DFT results

Crystal, Case, Theory, Remark, Binding energy Eb of the nitrogen 1s level with respect to the vacuum level of the surface without adsorbates (calibrated to one measured line) [eV], N 1s binding energy shift relative to the substrate peak [eV], Initial-state contribution to the N 1s core-level shift relative to the substrate peak [eV], Final-state contribution to the N 1s core-level shift relative to the substrate peak [eV]
bare β-Si3N4(0001), "N atom (bonded to 2 C and Si, and to Si of the surface; one of 2 alike) of intact adsorbed SiH(NMe2)3, coverage 0.67 per nm²", r2SCAN ΔSCF on r2SCAN+rVV10 geometries, "its lab check passed, but had no case like this; the surface is metastable, as it has a lower form; at best metastable, as a reacted form is lower", 405.82, 3.18, 3.02, 0.16